First-principles data

Calculations on a Si atom (bonded to 1 F at 1.57 Å and 3 O at 1.62 to 1.64 Å; bonded to the added F; 3.8 Å into the amorphous SiO2 from the interface) at a Si dangling bond (backed by three O) with added F (charge 0; 4.0 Å into the amorphous SiO2 from the interface) in a stack of SiO2 on (001) silicon (model 4) with r2SCAN ΔSCF on HSE06 geometries (remark: atoms' shifts narrowly missed their lab check; one small model of the interface; the frozen core made Si's shifts 12% too large in test molecules; includes this model's interface dipole) yield a core-level Si 2p binding-energy shift (relative to the mean line inside the Si without the defect) of 4.35 eV. Calculations on a Si atom (bonded to 2 O at 1.64 to 1.66 Å, 1 C at 2.00 Å and 1 Si at 2.53 Å; 1.4 Å from the defect's centre; 1.3 Å into the amorphous SiO2 from the interface at the C face (000-1) of 4H-SiC) at an O vacancy (charge 0; 1.5 Å into the amorphous SiO2 from the interface at the C face (000-1) of 4H-SiC) in a stack of 4H-SiC substrate with its polar faces covered by nitrided SiO2 with r2SCAN ΔSCF on HSE06 geometries (remark: atoms' shifts narrowly missed their lab check; one small model of the interface; the frozen core made Si's shifts 12% too large in test molecules; includes this model's interface dipole) yield a core-level Si 2p binding-energy shift (relative to the mean line inside the 4H-SiC without the defect) of 1.54 eV. Calculations on a Si atom (bonded to 4 O at 1.56 to 1.69 Å; 2.9 Å from the defect's centre; 1.0 Å into the amorphous SiO2 from the interface) at an O vacancy with added Cl (charge +1; 0.1 Å into the amorphous SiO2 from the interface) in a stack of orthorhombic-phase (100) Hf0.5Zr0.5O2 on top of a-SiO2 with HSE06 ΔSCF (remark: atoms' shifts narrowly missed their lab check; one small model of the interface; the alloy is an ordered stand-in; the frozen core made Si's shifts 12% too large in test molecules) yield a core-level Si 2p binding-energy shift (relative to the mean line inside the amorphous SiO2 without the defect) of 0.45 eV. With PBEsol ΔSCF on HSE06 geometries, we obtain for a Si atom (bonded to 4 N at 1.66 to 1.76 Å; 3.4 Å from the defect's centre; 3.3 Å into the amorphous Si3N4 from the interface at the N face (000-1) of Al0.25Ga0.75N) at an N vacancy (charge -1; 4.0 Å into the amorphous Si3N4 from the interface at the N face (000-1) of Al0.25Ga0.75N) in a stack of Si3N4 on polar Al0.25Ga0.75N surfaces (remark: atoms' shifts narrowly missed their lab check; one small model of the interface; a bond of the stack has broken; the frozen core made Si's shifts 12% too large in test molecules) a core-level Si 2p binding-energy shift (relative to the same atom without the defect) of -0.31 eV, an initial-state part of the Si 2p shift (relative to the same atom without the defect) of -0.28 eV and a final-state (screening) part of the Si 2p shift (relative to the same atom without the defect) of -0.03 eV. Calculations on a Si atom (bonded to 1 O at 1.66 Å and 3 Si at 2.38 to 2.47 Å; 2.0 Å from the defect's centre; 0.4 Å into the Si0.75Ge0.25 from the Si0.75Ge0.25/SiO2 interface at the channel's upper face) at an O vacancy with added F (charge -1; 0.6 Å into the amorphous SiO2 from the Si0.75Ge0.25/SiO2 interface at the channel's upper face) in a stack of HfO2/SiO2 on Si0.75Ge0.25(001) pseudomorphically strained to Si with HSE06 ΔSCF (remark: atoms' shifts narrowly missed their lab check; one small model of the interface; the alloy is an ordered stand-in; the frozen core made Si's shifts 12% too large in test molecules) yield a core-level Si 2p binding-energy shift (relative to the same atom without the defect) of -1.23 eV. Calculations on a Si atom (bonded to 1 O at 1.63 Å and 3 Si at 2.35 to 2.43 Å; 3.5 Å from the defect's centre; 0.7 Å into the Si from the interface) at an O vacancy with added 2 H (charge +2; 1.0 Å into the amorphous Al2O3 from the interface) in a stack of Al2O3/Si(001) interface with HSE06 ΔSCF (remark: atoms' shifts narrowly missed their lab check; one small model of the interface; includes a wider rearrangement of the stack; the passivant doesn't stay bonded at the defect; the frozen core made Si's shifts 12% too large in test molecules) yield a core-level Si 2p binding-energy shift (relative to the mean line inside the Si without the defect) of 0.88 eV. With HSE06 ΔSCF on r2SCAN geometries, we obtain for an As–Si defect pair (As_{B}–Si_{B}) in c-boron arsenide (charge -1, atom: Si with 5 As at 2.27 to 2.52 Å, part of the defect) (remark: such values missed their lab check; one k-point can split like atoms by about 0.3 eV; the frozen core may make Si's shifts 10 to 20% too large; less sure, as charge may have moved towards the hole) a core-level Si 2p binding-energy shift (relative to Si on B's site at charge +1) of -1.48 eV. Calculations on a Si atom (bonded to 2 Si at 2.37 to 2.50 Å and 1 Ge at 2.42 Å; 2.0 Å from the defect's centre; 2.1 Å into the Si0.5Ge0.5 from the interface) at a Ge vacancy (charge -1; spin moment 1 μB; 3.5 Å into the Si0.5Ge0.5 from the interface) in a stack of pseudomorphic Si0.5Ge0.5 on Si(001) with HSE06 ΔSCF (remark: atoms' shifts narrowly missed their lab check; one small model of the interface; the mean of any spin-split line; includes a move of the unpaired electrons, which photoemission may not show; the frozen core made Si's shifts 12% too large in test molecules) yield a core-level Si 2p binding-energy shift (relative to the mean line inside the Si0.5Ge0.5 without the defect) of -0.10 eV. With r2SCAN ΔSCF on HSE06 geometries, we obtain for a Si atom (bonded to 2 O at 1.65 to 1.66 Å and 2 Si at 2.30 to 2.32 Å; 2.5 Å from the defect's centre; 0.8 Å into the Si0.5Ge0.5 from the interface) at interstitial H (charge -1; 3.3 Å into the Si0.5Ge0.5 from the interface) in a stack of SiO2 on Si0.5Ge0.5(001) pseudomorphic to Si (remark: atoms' shifts narrowly missed their lab check; one small model of the interface; the alloy is an ordered stand-in; the frozen core made Si's shifts 12% too large in test molecules) a core-level Si 2p binding-energy shift (relative to the mean line inside the Si0.5Ge0.5 without the defect) of 0.98 eV. With HSE06 ΔSCF, we obtain for a Si atom (bonded to 2 Si at 2.35 to 2.37 Å and 1 Ge at 2.42 Å; 0.0 Å from the defect's centre; 0.6 Å into the Si0.75Ge0.25 from the interface) at a Si dangling bond (backed by two Si and one Ge) (charge -1; 0.6 Å into the Si0.75Ge0.25 from the interface) in a stack of nitrided SiO2 on Si0.75Ge0.25(110) strained to Si (remark: atoms' shifts narrowly missed their lab check; one small model of the interface; the frozen core made Si's shifts 12% too large in test molecules) a core-level Si 2p binding-energy shift (relative to the same atom without the defect) of -1.49 eV. Calculations on F on C's site next to Si on C's site in 4H-SiC [P63mc] (4H polytype, charge +1, on the C site with 4 Si at 1.89 Å, atom: Si with 4 Si at 2.17 to 2.21 Å, part of the defect) with r2SCAN ΔSCF (remark: such values missed their lab check; the frozen core may make Si's shifts 10 to 20% too large) yield a core-level Si 2p binding-energy shift (relative to the mean over Si's sites in the perfect crystal) of -2.42 eV, an initial-state part of the Si 2p shift (relative to the mean over Si's sites in the perfect crystal) of -2.06 eV and a final-state (screening) part of the Si 2p shift (relative to the mean over Si's sites in the perfect crystal) of -0.36 eV. With HSE06 ΔSCF on r2SCAN geometries, we obtain for a N–Si defect pair (N_{B}–Si_{B}) in hexagonal boron nitride (at the measured lattice, charge +1, atom: Si with 4 N at 1.66 to 1.94 Å, part of the defect) (remark: such values missed their lab check; the frozen core may make Si's shifts 10 to 20% too large) a core-level Si 2p binding-energy shift (relative to Si on B's site at charge +1) of 0.11 eV. With PBEsol ΔSCF on HSE06 geometries, we obtain for a Si atom (bonded to 4 O at 1.66 to 1.79 Å and 1 N at 1.71 Å; bonded to the added O; 0.2 Å into the amorphous SiO2 from the interface) at interstitial O (charge -2; 0.8 Å into the amorphous SiO2 from the interface) in a stack of Si3N4 capped with SiO2 (remark: atoms' shifts narrowly missed their lab check; one small model of the interface; atoms move off their sites; the frozen core made Si's shifts 12% too large in test molecules) a core-level Si 2p binding-energy shift (relative to the same atom without the defect) of -1.95 eV, an initial-state part of the Si 2p shift (relative to the same atom without the defect) of -1.77 eV and a final-state (screening) part of the Si 2p shift (relative to the same atom without the defect) of -0.18 eV. Calculations on a Si atom (bonded to 1 F at 1.60 Å, 1 O at 1.63 Å and 2 Si at 2.33 Å; bonded to the added F; 0.6 Å into the Si from the Si/SiO2 interface at the channel's upper face) at a Si dangling bond (backed by two Si and one O) with added F (charge 0; 0.1 Å into the amorphous SiO2 from the Si/SiO2 interface at the channel's upper face) in a stack of HfO2/SiO2/Si(001) stack (model 2) with HSE06 ΔSCF (remark: atoms' shifts narrowly missed their lab check; one small model of the interface; the frozen core made Si's shifts 12% too large in test molecules) yield a core-level Si 2p binding-energy shift (relative to the same atom without the defect) of 0.85 eV. Calculations on a Si atom (bonded to 3 O at 1.61 to 1.66 Å and 1 Si at 2.50 Å; 1.2 Å from the defect's centre; 2.5 Å into the amorphous SiO2 from the Si0.5Ge0.5/SiO2 interface at the channel's upper face) at an O vacancy (charge 0; 2.3 Å into the amorphous SiO2 from the Si0.5Ge0.5/SiO2 interface at the channel's upper face) in a stack of HfO2/SiO2 on Si0.5Ge0.5(001) pseudomorphically strained to Si with PBEsol ΔSCF on HSE06 geometries (remark: atoms' shifts narrowly missed their lab check; one small model of the interface; the alloy is an ordered stand-in; the frozen core made Si's shifts 12% too large in test molecules; includes this model's interface dipole) yield a core-level Si 2p binding-energy shift (relative to the mean line inside the Si0.5Ge0.5 without the defect) of 2.64 eV, an initial-state part of the Si 2p shift (relative to the mean line inside the Si0.5Ge0.5 without the defect) of 1.19 eV and a final-state (screening) part of the Si 2p shift (relative to the mean line inside the Si0.5Ge0.5 without the defect) of 1.45 eV. With PBEsol ΔSCF on HSE06 geometries, we obtain for a Si atom (bonded to 5 O at 1.66 to 1.80 Å; 2.6 Å from the defect's centre; 0.5 Å into the amorphous SiO2 from the interface) at an O vacancy (charge +2; 2.0 Å into the amorphous SiO2 from the interface) in a stack of monoclinic HfO2(001) film on an amorphous SiO2 substrate (remark: atoms' shifts narrowly missed their lab check; one small model of the interface; atoms move off their sites; the frozen core made Si's shifts 12% too large in test molecules) a core-level Si 2p binding-energy shift (relative to the same atom without the defect) of 0.54 eV, an initial-state part of the Si 2p shift (relative to the same atom without the defect) of 0.84 eV and a final-state (screening) part of the Si 2p shift (relative to the same atom without the defect) of -0.30 eV.